Computed values

monolayer GaSe-type AlSe on a polar monolayer of CuInP2Se6, √3×√3 on 1×1 cells, rotated by 30°, the polar layer strained to fit, the polar layer's dipole towards GaSe-type AlSe, which lies on its side with the Cu by r²SCAN+rVV10 (remark: not checked against measurements) → interlayer binding energy per unit area 15.63 meV/Å², spacing of the atomic planes bounding the van der Waals gap 3.330 Å, electrostatic potential difference (top vacuum minus bottom vacuum) 0.376 V, electron transfer from the polar layer to GaSe-type AlSe 0.14 ×10¹² cm⁻²
a bilayer of α-In2Se3-type Ga2Te3 (fourfold side down) sliding from AbBcA BcCaB to AbBcA CaAbC stacking, sites lettered from the bottom, anions in capitals by rev-vdW-DF2 (remark: not checked against measurements; rough, as the gap is nearly or fully closed; a layer's own planes slip at some shifts, so it may keep its form only by symmetry; sensitive to the choice of valence shells) → interlayer binding energy (in AbBcA BcCaB stacking) 19.51 meV/Å²
bilayer of H-MoSTe (S-Mo-Te from the bottom) on H-MoSTe (Te-Mo-S from the bottom) sliding from AbA BaB to AbA CbC stacking, atomic planes listed from the bottom, A/B/C for anions and a/b/c for cations by LDA (remark: not checked against measurements; rough, as the gap is nearly or fully closed; the LDA lacks long-range dispersion) → interlayer binding energy (in AbA CbC stacking) 14.33 meV/Å²
a stack of α-In2Se3-type Ga2Se3 (fourfold side up), α-In2Se3-type Ga2Se3 (fourfold side down) and α-In2Se3-type Ga2Se3 (fourfold side up) (bottom to top) in AcBbA BcCaB CbAaC stacking, sites lettered from the bottom, anions in capitals by optB86b-vdW (remark: not checked against measurements; sensitive to the choice of valence shells) → interlayer adhesion energy per interface 19.72 meV/Å²
2L BN (parallel stacking, Ab Bc → Ab Ca sliding), +2% equibiaxial strain, bottom-up stacking notation, uppercase anions by optB86b-vdW (remark: not checked against measurements; this method probably binds layers somewhat too strongly) → interlayer binding energy per unit area 23.66 meV/Å², barrier height along the sliding path 4.84 meV per unit cell, activation energy per unit area for layer sliding 0.852 meV/Å²
a bilayer of GaSe-type Ga2SSe (Se-Ga-Ga-S from the bottom) on GaS sliding from AbbA BaaB to AbbA CbbC stacking, sites lettered from the bottom, anions in capitals, strained to a common lattice by rev-vdW-DF2 (remark: not checked against measurements; sensitive to the choice of valence shells) → interlayer binding energy (in AbbA BaaB stacking) 15.73 meV/Å², energy barrier to sliding out of AbbA BaaB stacking 12.67 meV per unit cell, sliding barrier per area (out of AbbA BaaB stacking) 1.101 meV/Å², interlayer slip barrier out of AbbA CbbC stacking 12.09 meV per unit cell, peak interlayer shear stress (out of AbbA BaaB stacking) 253 MPa
PtSSe-on-PtSe₂ bilayer, with the PtSSe layer ordered S-Pt-Se upward, going from AbC AbC to AbC BcA stacking by sliding, site order bottom to top, uppercase = anion, coherently strained layers by LDA (remark: not checked against measurements; the LDA lacks long-range dispersion) → E_bind in the AbC AbC stacking 23.40 meV/Å²
a 5-layer stack of H-MoTe2 in AbA BcB CaC BcB AbA stacking, sites lettered from the bottom, anions in capitals by optB86b-vdW (remark: not checked against measurements; sensitive to the choice of valence shells) → interlayer adhesion energy per interface 24.94 meV/Å²
WSe₂ 6-layer with stacking sequence AbA/BcB/CaC/BcB/CaC/AbA, atomic planes listed from the bottom, A/B/C for anions and a/b/c for cations by r²SCAN+rVV10 (remark: not checked against measurements) → interlayer adhesion energy per interface 21.92 meV/Å²
5L MoS₂ (AbA/CaC/AbA/CaC/AbA stacking), atomic planes listed from the bottom, A/B/C for anions and a/b/c for cations by rev-vdW-DF2 (remark: not checked against measurements; this method probably binds layers somewhat too strongly) → interlayer adhesion energy per interface 22.65 meV/Å²
monolayer of BN atop a polar In₂Te₃ monolayer isostructural with α-In₂Se₃, √3×√3 on 1×1 cells, rotated by 30°, the polar layer strained to fit, the polar layer's dipole towards BN, which lies on its fourfold side by rev-vdW-DF2 (remark: not checked against measurements; sensitive to the choice of valence shells) → interlayer binding energy per unit area 13.82 meV/Å², spacing of the atomic planes bounding the van der Waals gap 3.580 Å
bilayer of ZrSSe (S-Zr-Se from the bottom) sliding from AbC AbC to AbC BcA stacking, atomic planes listed from the bottom, A/B/C for anions and a/b/c for cations by optB86b-vdW (remark: not checked against measurements; sensitive to the choice of valence shells) → E_bind in the AbC AbC stacking 22.46 meV/Å², sliding barrier relative to AbC AbC stacking 33.19 meV per unit cell, sliding barrier per unit area out of AbC AbC stacking 2.787 meV/Å², interlayer sliding barrier out of the AbC BcA stacking 2.70 meV per unit cell, maximum lateral shear stress between the layers, starting from AbC AbC stacking 501 MPa
bilayer of GaSe-type GaInSe2 (Se-Ga-In-Se from the bottom) on GaSe-type GaInSe2 (Se-In-Ga-Se from the bottom) sliding from AbbA BccB to AbbA CaaC stacking, atomic planes listed from the bottom, A/B/C for anions and a/b/c for cations by LDA (remark: not checked against measurements; the LDA lacks long-range dispersion) → interlayer binding energy per unit area 9.70 meV/Å²
a bilayer of ZrSSe (S-Zr-Se from the bottom) on ZrSe2 sliding from AbC AcB to AbC BaC stacking, sites lettered from the bottom, anions in capitals, strained to a common lattice by LDA (remark: not checked against measurements; rough, as the gap is nearly or fully closed; the LDA lacks long-range dispersion) → interlayer binding energy in AbC BaC stacking 11.36 meV/Å²
bilayer of HfSSe (S-Hf-Se from the bottom) on HfSSe (Se-Hf-S from the bottom) sliding from AcB CbA to AcB AcB stacking, atomic planes listed from the bottom, A/B/C for anions and a/b/c for cations by LDA (remark: not checked against measurements; the LDA lacks long-range dispersion) → interlayer binding energy (in AcB AcB stacking) 11.88 meV/Å²
an antiparallel bilayer of Sb2Te3 sliding from AbCaB CbAcB to AbCaB AcBaC stacking, sites lettered from the bottom, anions in capitals by LDA (remark: not checked against measurements; the LDA lacks long-range dispersion) → interlayer binding energy per unit area 18.76 meV/Å²
bilayer of MoSiGeN4 (N-Si-N-Mo-N-Ge-N from the bottom) on MoSi2N4 sliding from AbBcBbA BaAcAaB to AbBcBbA CbBaBbC stacking, site order bottom to top, uppercase = anion, coherently strained layers by LDA (remark: not checked against measurements; the LDA lacks long-range dispersion) → interlayer binding energy (in AbBcBbA BaAcAaB stacking) 12.53 meV/Å²
WSSe (Se-W-S upward) sliding atop WSSe (S-W-Se upward) from AbA BcB to AbA CaC stacking, +2% equibiaxial strain, bottom-up stacking notation, uppercase anions by optB86b-vdW (remark: not checked against measurements; sensitive to the choice of valence shells) → interlayer binding energy per unit area 24.13 meV/Å², barrier height along the sliding path 15.30 meV per unit cell, activation energy per unit area for layer sliding 1.626 meV/Å², max. interlayer shear stress 433 MPa
monolayer WS2 on a polar monolayer of CuInP2Se6, 2×2 on 1×1 cells, the polar layer strained to fit, the polar layer's dipole away from WS2, which lies on its side without the Cu by rev-vdW-DF2 (remark: not checked against measurements; sensitive to the choice of valence shells) → interlayer binding energy per unit area 17.45 meV/Å², spacing of the atomic planes bounding the van der Waals gap 3.350 Å
antiparallel bilayer of CdI2-type ZnBr2 on ZrS2 sliding from AbC AcB to AbC BaC stacking, site order bottom to top, uppercase = anion, coherently strained layers by optB86b-vdW (remark: not checked against measurements; sensitive to the choice of valence shells) → interlayer binding energy in AbC AcB stacking 19.24 meV/Å², sliding barrier out of AbC AcB stacking 17.38 meV per unit cell, sliding barrier per area out of AbC AcB stacking 1.479 meV/Å², sliding barrier out of AbC BaC stacking 6.54 meV per unit cell, peak interlayer shear stress out of AbC AcB stacking 312 MPa
ZrS₂/CuGaP₂Se₆ heterostructure (monolayer on polar monolayer), √3×√3 supercell stacked on 1×1 with a 30° rotation, lattice mismatch taken up by the polar layer, whose dipole points away from the ZrS₂ on its side without Cu by optB86b-vdW (remark: not checked against measurements; sensitive to the choice of valence shells) → interlayer binding energy per unit area 22.01 meV/Å², spacing of the atomic planes bounding the van der Waals gap 3.050 Å
bilayer of α-In₂Se₃-type In₂Te₃ (fourfold side down) on α-In₂Se₃-type In₂Te₃ (fourfold side up) sliding from AcBbA BcCaB to AcBbA CaAbC stacking, atomic planes listed from the bottom, A/B/C for anions and a/b/c for cations by rev-vdW-DF2 (remark: not checked against measurements; a layer's own planes slip at some shifts, so it may keep its form only by symmetry; sensitive to the choice of valence shells) → interlayer binding energy per unit area 15.86 meV/Å², max. interlayer shear stress 310 MPa
a bilayer of α-In2Se3-type Al2Se3 (fourfold side down) on α-In2Se3-type Al2Se3 (fourfold side up) sliding from AcBbA BaAcB to AcBbA CbBaC stacking, sites lettered from the bottom, anions in capitals by optB86b-vdW (remark: not checked against measurements; sensitive to the choice of valence shells) → interlayer binding energy (in AcBbA CbBaC stacking) 19.29 meV/Å², peak interlayer shear stress (out of AcBbA CbBaC stacking) 295 MPa
antiparallel bilayer of GaSe-type AlS on GaS sliding from AbbA BaaB to AbbA CbbC stacking, site order bottom to top, uppercase = anion, coherently strained layers by rev-vdW-DF2 (remark: not checked against measurements; this method probably binds layers somewhat too strongly) → interlayer binding energy (in AbbA BaaB stacking) 16.16 meV/Å², energy barrier to sliding out of AbbA BaaB stacking 12.84 meV per unit cell, sliding barrier per area (out of AbbA BaaB stacking) 1.154 meV/Å², interlayer slip barrier out of AbbA CbbC stacking 12.00 meV per unit cell
monolayer GaSe-type AlS on a polar monolayer of α-In2Se3, 2×2 on √3×√3 cells, rotated by 30°, the polar layer strained to fit, the polar layer's dipole towards GaSe-type AlS, which lies on its fourfold side by optB86b-vdW (remark: not checked against measurements; sensitive to the choice of valence shells) → interlayer binding energy per unit area 15.74 meV/Å², spacing of the atomic planes bounding the van der Waals gap 3.400 Å
a stack of MoS2, MoS2 and WS2 (bottom to top) in AbA CaC BcB stacking, sites lettered from the bottom, anions in capitals, strained to a common lattice by rev-vdW-DF2 (remark: not checked against measurements; this method probably binds layers somewhat too strongly) → interlayer adhesion energy per interface 22.63 meV/Å²
AbbA-BccB-AbbA-BccB-stacked 4-layer InSe, atomic planes listed from the bottom, A/B/C for anions and a/b/c for cations by optB86b-vdW (remark: not checked against measurements; sensitive to the choice of valence shells) → interlayer adhesion energy per interface 18.83 meV/Å²
parallel WSi₂N₄ bilayer sliding from AbBcBbA BcCaCcB to AbBcBbA CaAbAaC stacking, -2% equibiaxial strain, bottom-up stacking notation, uppercase anions by optB86b-vdW (remark: not checked against measurements; this method probably binds layers somewhat too strongly) → interlayer binding energy per unit area 27.38 meV/Å², barrier height along the sliding path 9.99 meV per unit cell, activation energy per unit area for layer sliding 1.420 meV/Å²
bilayer of boron phosphide on WSSe (Se-W-S from the bottom) sliding from AbA Bc to AbA Ca stacking, site order bottom to top, uppercase = anion, coherently strained layers by rev-vdW-DF2 (remark: not checked against measurements; sensitive to the choice of valence shells) → interlayer binding energy (in AbA Bc stacking) 22.33 meV/Å²